Calculated properties

According to a learned potential, amorphous Sb22Se78 (remark: the network and its density may be an artifact of the potential) has an average coordination number Z of 2.305.
At the r2SCAN meta-GGA level, GaIn2Ir2 [Ibam] shows a zz component of the Ir electric-field-gradient tensor in its principal axis system of 5.49 ×10²¹ V/m², a (Vxx − Vyy)/Vzz at the Ir site of 0.53, an unsigned quadrupole coupling constant (QCC) of Ir of 108 MHz and a maximum iridium nuclear quadrupole resonance (NQR) frequency of 56.7 MHz.
According to HSE06 hybrid DFT, Ni on Sn's site in CdSnSbP [Cc] has an ε(0/1-) − Ev of 0.05 eV, an Ec − ε(0/1-) of 0.54 eV, an ε(1-/2-) − Ev of 0.42 eV and an Ec − ε(1-/2-) of 0.17 eV.
At the r2SCAN meta-GGA level, Al4Au3NiCa2 [P-4m2] shows a universal elastic anisotropy index of 0.20.
At the r²SCAN+rVV10 with HSE06 band edges level, the W_Ta defect in Ta6O19Te2 [P63/m] shows a ZPL energy for hole capture by the 0 charge state of 3.27 eV, a reorganization energy for hole capture by the q = 0 defect of 0.69 eV, an average phonon energy ⟨ħω⟩ for hole trapping at a defect of charge 0 of 92 meV, a ΔEb (classical, nonradiative hole capture, q = 0) of 2.42 eV, a luminescence peak if a centre of charge 0 captures a hole radiatively of 2.58 eV and an emission FWHM at 300 K for hole capture in charge state 0 of 0.61 eV.
At the r²SCAN+rVV10 with HSE06 band edges level, P42/mnm IrO2(101) on R3m GeTe(11-20) (remark: this method failed a lab check: a barrier's change between two metals on one substrate) shows a p-type Schottky barrier height of 0.22 eV.
According to r²SCAN + spin-orbit coupling, Pd3MnTi4 [P4/mmm] has a MAE density of -0.083 MJ/m³ and a magnetocrystalline anisotropy (MCA) of -0.031 meV per magnetic atom.
At the r2SCAN meta-GGA level, Cr3Zr2Si [Cmcm] shows a Curie–Weiss temperature of -923 K.
At the r²SCAN + spin-orbit coupling level, CoNbB2 [Pnma] shows a MAE density of 0.27 MJ/m³ and a magnetocrystalline anisotropy (MCA) of 0.064 meV per magnetic atom.
According to r2SCAN meta-GGA, IrMgBaO6 [P312] has a zz component of the Ir electric-field-gradient tensor in its principal axis system of -35.5 ×10²¹ V/m², a (Vxx − Vyy)/Vzz at the Ir site of 0.13, an unsigned quadrupole coupling constant (QCC) of Ir of 700 MHz and a maximum iridium nuclear quadrupole resonance (NQR) frequency of 351 MHz.
According to HSE06 hybrid DFT, the Va_Be defect in chalcopyrite BeGeAs2 has an ε(1-/2-) − Ev of 0.56 eV and an Ec − ε(1-/2-) of 0.73 eV.
According to r²SCAN+U shifted to the HSE06 gap, Co6Zn2Sr12O25 [C2/m] has a refractive index at 589 nm of 1.87.